Simulation summary

[LAK on r²SCAN geometries] a-InZnO (In:Zn = 1:3), O atom (bonded to 1 In and 3 Zn; 3.40 Å from the defect) at an O vacancy holding one H (charge +1; as H on metal; the missing O was bonded to 1 In and 3 Zn; nearest metals Zn at 1.9 Å, Zn at 2.0 Å, In at 2.3 Å, Zn at 2.4 Å and Zn at 3.1 Å) (remark: such values missed their lab check; a learned potential made the glass): quadrupole coupling C_Q of ¹⁷O = 2.91 MHz
[LAK on r²SCAN geometries] amorphous-phase In2O3, O atom (bonded to 4 In at 2.09 to 2.52 Å), sample 1, generated by quenching, no defect introduced (remark: such values missed their lab check; a learned potential made the glass): quadrupole coupling C_Q of ¹⁷O = 2.11 MHz
[LAK on r²SCAN geometries] amorphous indium gallium zinc oxide with an atomic ratio of In:Ga:Zn = 4:2:3, O atom (bonded to 2 In and 1 Ga at 1.90 to 2.11 Å), sample 2, generated by quenching, no defect introduced (remark: such values missed their lab check; a learned potential made the glass): quadrupole coupling C_Q of ¹⁷O = 5.85 MHz
[HSE06 on r²SCAN geometries] InGaZnO4 quenched into the amorphous state at 270 K ps⁻¹, O atom (bonded to 1 In and 2 Ga; to 2 In and 2 Ga without the defect; 3.65 Å from the defect) at interstitial H (charge +1; as a hydroxyl; nearest metals Zn at 2.4 Å, In at 2.6 Å, Ga at 2.6 Å, In at 2.8 Å and In at 2.9 Å) (remark: such values missed their lab check; a learned potential made the glass): quadrupole coupling C_Q of ¹⁷O = 3.80 MHz
[HSE06 on r²SCAN geometries] amorphous In-Zn oxide (In:Zn = 1:1), O atom (bonded to 3 In and 1 Zn at 1.97 to 2.30 Å), defect-free, quenched sample 4 (remark: such values missed their lab check; a learned potential made the glass; the sign means little, as η is near 1): quadrupole coupling C_Q of ¹⁷O = 1.98 MHz
[r2SCAN meta-GGA] amorphous indium gallium zinc oxide with an atomic ratio of In:Ga:Zn = 1:3:6, O atom (bonded to 2 Ga and 1 Zn; 2.92 Å from the defect) at interstitial H (charge -1; as H on metal; nearest metals Ga at 1.6 Å, In at 2.4 Å, Zn at 2.9 Å, Ga at 2.9 Å and Ga at 3.0 Å) (remark: such values missed their lab check; a learned potential made the glass; usually not the lowest form at this charge): quadrupole coupling C_Q of ¹⁷O = 5.28 MHz, field-gradient asymmetry η = 0.29
[LAK on r²SCAN geometries] amorphous indium gallium zinc oxide with an atomic ratio of In:Ga:Zn = 2:1:3, O atom (bonded to 3 In and 1 Zn; to 2 In, 1 Ga and 1 Zn without the defect; 3.37 Å from the defect) at interstitial H (charge +1; as a hydroxyl; nearest metals Zn at 2.4 Å, Zn at 2.4 Å, In at 2.7 Å, In at 2.8 Å and In at 2.8 Å) (remark: such values missed their lab check; a learned potential made the glass): quadrupole coupling C_Q of ¹⁷O = 1.31 MHz
[r2SCAN meta-GGA] a-InGaO (In:Ga = 1:5), O atom (bonded to 2 In and 2 Ga; 3.90 Å from the defect) at interstitial H (charge +1; as a hydroxyl; nearest metals In at 2.4 Å, Ga at 2.5 Å, In at 2.6 Å, Ga at 3.0 Å and Ga at 3.4 Å) (remark: such values missed their lab check; a learned potential made the glass): quadrupole coupling C_Q of ¹⁷O = 2.71 MHz, field-gradient asymmetry η = 0.19